First-principles data

Crystal; Symmetry; System; Method; Remark; Result
BiPd4BaP2; P4/mmm, No. 123; -; rMS-RPBEl; -; density of states within about 0.4 eV of the Fermi level 0.607 states/eV per atom
Ag2MnGeTe4; I-42m; neutral Mn interstitial, 32-atom cell, from the pure elements; DFT-r2SCAN; -; formation energy 0.6 eV
WMn2Ba3O9; P-3m1, No. 164; neutral interstitial Li atom, supercell size: 30 atoms; DFT-HSE06; -; "calculated gap between filled and empty levels 0.000 eV; net spin moment of the cell 17 μB; largest spin moment on one atom 4.167 μB"
hafnium(IV) nitride; R-3m, No. 166; (11-20) face, slab thickness = 8.5 Å; r²SCAN+SOC; doubtful: it includes the strain energy of another functional's geometry; surface energy 2.4 J/m²
VZr4C2N3; Imm2, No. 44; neutral N vacancy defect (site 1 of 3), 30-atom simulation cell, with respect to the elemental phases; DFT-HSE06; doubtful: it includes the strain energy of another functional's geometry; formation energy 2.3 eV
InLaSr; P6_3/mmc, No. 194; (10-10) face, slab thickness = 9.7 Å; DFT-HSE06; -; calculated band gap 0.0 eV
TaHf3Se8; -; neutral Ta on the Hf site (site 2 of 2) in a sheet, 36-atom simulation cell, with respect to the elemental phases; DFT-r2SCAN; -; formation energy 2.0 eV
Pt5PdCu6; P2/m; (001) surface, 6.5 Å film; PBEsol+DMFT; -; "largest lasting moment of a d shell in the paramagnet 0.042 μB; largest instantaneous moment of a d shell 0.655 μB; mass enhancement of the quasiparticles 1.005"
In2Lu6O; Fm-3m, No. 225; -; TM; -; density of states within about 0.4 eV of the Fermi level 0.854 states/eV per atom
Sc2AsSb; P4/mmm, No. 123; (110) face, slab thickness = 8.4 Å; WC; -; density of states within about 0.2 eV of the Fermi level 0.152 states/eV per atom
InSc2N; P6_3/mmc, No. 194; -; PET-MAD-S 1.6 (machine-learned potential); -; "shear modulus (Hill average) 75.56 GPa; Young's modulus (Hill average) 176.7 GPa; elastic constant C11 196.7 GPa; elastic constant C12 38.97 GPa; elastic constant C13 33.88 GPa; elastic constant C33 193.5 GPa"
Cu3Ag5; P4/mmm, No. 123; Au-for-Ag substitution (site 2 of 3), 1/20 substitution; DFT-PBEsol; -; substitution energy -0.3 eV
Ba2Ti2Fe2As4O; Fmmm; S substituting for As (next to 4 Ti), 1 in 12; DFT-r2SCAN; -; substitution energy -1.1 eV
BaSrSnO4; Cmcm; -; DFT-HSE06; -; "calculated widest gap near the Fermi level 4.417 eV; calculated gap between filled and empty levels 4.417 eV"
Nb2NiS4Se2; -; Sb-for-S substitution (next to 3 Nb) in a sheet, 1/12 substitution; DFT-PBEsol; doubtful; work function 5.1 eV
La4N2SSe2; C2/m, No. 12; (010) face, slab thickness = 4.0 Å; DFT-r2SCAN; -; "mean distance to the nearest neighbour 2.413 Å; distance between the film's outermost nuclei 3.680 Å; shortest distance between two atoms 2.098 Å"